{"compound": "InGaPSb", "space_group": "P3m1", "system": "-1% biaxial strain in the (0001) plane", "method": "PET-OMat-S (machine-learned potential)", "E(ε) − E(0) [meV/atom]": 1.281, "mean biaxial stress (tension positive) [GPa]": -0.709}
{"compound": "YBi3O4Se2", "space_group": "Amm2", "system": "biaxially strained by +0.5% in the (001) plane", "method": "DFT-r2SCAN", "E(ε) − E(0) [meV/atom]": 0.671, "mean biaxial stress (tension positive) [GPa]": 1.112}
{"compound": "ZnMoN2", "space_group": "P6_3/mmc", "system": "(10-10) biaxial strain, ε_∥ = +1.5%, ε_⊥ = 0", "method": "PET-MAD-S 1.6+D3(BJ) (machine-learned potential)", "E(ε) − E(0) [meV/atom]": 8.627, "mean biaxial stress (tension positive) [GPa]": 9.353}
{"compound": "KAgO2", "space_group": "C2/c", "system": "+1% biaxial strain in the (001) plane", "method": "AM05", "E(ε) − E(0) [meV/atom]": 0.574, "mean biaxial stress (tension positive) [GPa]": 0.449}
{"compound": "SnGe5S2Te4", "space_group": "Cm", "system": "[100] axis strained uniaxially by -1%", "method": "PET-MAD-S 1.6 (machine-learned potential)", "E(ε) − E(0) [meV/atom]": 0.135, "σ_uniaxial (tensile > 0) [GPa]": -0.253}
{"compound": "VPd2", "space_group": "Immm", "system": "-2.4% uniaxial strain along [001]", "method": "PET-MAD-S 1.6 (machine-learned potential)", "E(ε) − E(0) [meV/atom]": 4.675, "σ_uniaxial (tensile > 0) [GPa]": -4.765}
{"compound": "Sc3N2", "space_group": "P-3m1", "system": "biaxially strained by +1% in the (0001) plane", "method": "PET-OMat-S (machine-learned potential)", "E(ε) − E(0) [meV/atom]": 2.869, "mean biaxial stress (tension positive) [GPa]": 3.182}
{"compound": "Al2PAs", "space_group": "P3m1", "system": "+2.4% biaxial strain in the (0001) plane", "method": "DFT-r2SCAN", "E(ε) − E(0) [meV/atom]": 14.25, "mean biaxial stress (tension positive) [GPa]": 4.245}
{"compound": "alpha′-Ag3In", "space_group": "Pm-3m", "system": "[111] axis strained uniaxially by -0.5%", "method": "HISS", "remark": "doubtful: the k-mesh, or the interpolation on it, may be too coarse", "E(ε) − E(0) [meV/atom]": 0.185, "σ_uniaxial (tensile > 0) [GPa]": -0.693}
{"compound": "In4AlPAs4", "space_group": "Imm2", "system": "[100] axis strained uniaxially by +3%", "method": "r2SCAN+D4", "E(ε) − E(0) [meV/atom]": 6.230, "σ_uniaxial (tensile > 0) [GPa]": 2.489}
{"compound": "NiAs-type SnCu", "space_group": "P6_3/mmc", "system": "biaxially strained by +1.2% in the (10-10) plane", "method": "HSE03", "E(ε) − E(0) [meV/atom]": 2.259, "mean biaxial stress (tension positive) [GPa]": 1.409}
{"compound": "CuBS2", "space_group": "I-42d", "system": "+1% uniaxial deformation along [110], cell otherwise fixed", "method": "vdW-DF", "E(ε) − E(0) [meV/atom]": 0.801, "σ_uniaxial (tensile > 0) [GPa]": 1.646}
{"compound": "B2 PdAl", "space_group": "Pm-3m", "system": "+1.2% biaxial strain in the (001) plane", "method": "SG4", "remark": "doubtful: the k-mesh, or the interpolation on it, may be too coarse", "E(ε) − E(0) [meV/atom]": 0.804, "mean biaxial stress (tension positive) [GPa]": 1.153}
{"compound": "LiIn2SbTe2", "space_group": "I-4m2", "system": "biaxially strained by -0.75% in the (110) plane", "method": "DFT-r2SCAN", "E(ε) − E(0) [meV/atom]": 0.466, "mean biaxial stress (tension positive) [GPa]": -0.298}
{"compound": "In5AlP4As2", "space_group": "P3m1", "system": "biaxially strained by +0.8% in the (0001) plane", "method": "DFT-PBEsol", "E(ε) − E(0) [meV/atom]": 1.392, "mean biaxial stress (tension positive) [GPa]": 1.087}
{"compound": "Ca3Sn2PbTe6", "space_group": "C2/m", "system": "+0.5% biaxial strain in the (001) plane", "method": "DFT-r2SCAN", "E(ε) − E(0) [meV/atom]": 0.456, "mean biaxial stress (tension positive) [GPa]": 0.433}
{"compound": "InGa5Bi6", "space_group": "P3m1", "system": "-1% biaxial strain in the (0001) plane", "method": "PET-OMAD-S (machine-learned potential)", "E(ε) − E(0) [meV/atom]": 1.456, "mean biaxial stress (tension positive) [GPa]": -0.725}
{"compound": "NaLaRuH6", "space_group": "F-43m", "system": "shear strain of +4.5% between the [001] and [110] directions", "method": "LAK", "E(ε) − E(0) [meV/atom]": 2.398, "stress in shear [GPa]": 1.528}
{"compound": "rock-salt CaTe", "space_group": "Fm-3m", "system": "biaxially strained by +1.5% in the (110) plane", "method": "OFR2", "E(ε) − E(0) [meV/atom]": 3.205, "mean biaxial stress (tension positive) [GPa]": 1.211}
{"compound": "L12 VPd3", "system": "biaxially strained by +1.6% in the (111) plane", "method": "DFT-HSE06", "remark": "not the ground state; doubtful", "E(ε) − E(0) [meV/atom]": -12.53}
{"compound": "chalcopyrite AgInTe2", "system": "[110] axis strained uniaxially by +0.75%", "method": "DFT-r2SCAN", "E(ε) − E(0) [meV/atom]": 0.234, "σ_uniaxial (tensile > 0) [GPa]": 0.291}
{"compound": "KSeO2F", "space_group": "P2_1/m", "system": "[100] axis strained uniaxially by +1.6%", "method": "OFR2", "E(ε) − E(0) [meV/atom]": 0.497, "σ_uniaxial (tensile > 0) [GPa]": 0.641}
{"compound": "Ga4N3As", "space_group": "P3m1", "system": "biaxially strained by -1.5% in the (10-10) plane", "method": "SevenNet-l3i5 (machine-learned potential)", "E(ε) − E(0) [meV/atom]": 3.349, "mean biaxial stress (tension positive) [GPa]": -2.684}
{"compound": "Cs4ZnP2", "space_group": "R-3m", "system": "+0.8% biaxial strain in the (0001) plane", "method": "DFT-r2SCAN", "E(ε) − E(0) [meV/atom]": 0.542, "mean biaxial stress (tension positive) [GPa]": 0.249}
{"compound": "orthorhombic LaScO3", "space_group": "Pnma", "system": "[010] axis strained uniaxially by +2.4%", "method": "r2SCAN+D3(BJ)-ATM", "E(ε) − E(0) [meV/atom]": 4.721, "σ_uniaxial (tensile > 0) [GPa]": 4.637}
{"compound": "ilmenite-type ZnSnO3", "system": "[0001] axis strained uniaxially by +3.6%", "method": "PET-MAD-S 1.6 (machine-learned potential)", "E(ε) − E(0) [meV/atom]": 8.193, "σ_uniaxial (tensile > 0) [GPa]": 6.436}
{"compound": "L12 Pd3Sn", "space_group": "Pm-3m", "system": "(111) biaxial strain, ε_∥ = +1.5%, ε_⊥ = 0", "method": "PET-OMAD-S (machine-learned potential)", "E(ε) − E(0) [meV/atom]": 7.922, "mean biaxial stress (tension positive) [GPa]": 5.107}
{"compound": "WC-type NbN", "space_group": "P-6m2", "system": "-2% uniaxial strain along [11-20]", "method": "DFT-HSE06", "E(ε) − E(0) [meV/atom]": 7.958, "σ_uniaxial (tensile > 0) [GPa]": -12.26}
{"compound": "γ-P3N5", "space_group": "Imm2", "system": "-1% uniaxial strain along [100]", "method": "PET-MAD-S 1.6 (machine-learned potential)", "E(ε) − E(0) [meV/atom]": 2.469, "σ_uniaxial (tensile > 0) [GPa]": -8.527}
{"compound": "MgZnS2", "space_group": "P3m1", "system": "biaxially strained by -1.2% in the (0001) plane", "method": "DFT-PBEsol", "E(ε) − E(0) [meV/atom]": 2.602, "mean biaxial stress (tension positive) [GPa]": -1.459}
{"compound": "HfZrO4", "space_group": "P-4m2", "system": "shear strain of +3% between the [001] and [110] directions", "method": "DFT-PBEsol", "E(ε) − E(0) [meV/atom]": 0.925, "stress in shear [GPa]": 0.912}
{"compound": "Ba2SrCaS4", "space_group": "P2/m", "system": "+2.25% uniaxial strain along [100]", "method": "PET-OMAD-S (machine-learned potential)", "E(ε) − E(0) [meV/atom]": 2.615, "σ_uniaxial (tensile > 0) [GPa]": 1.327}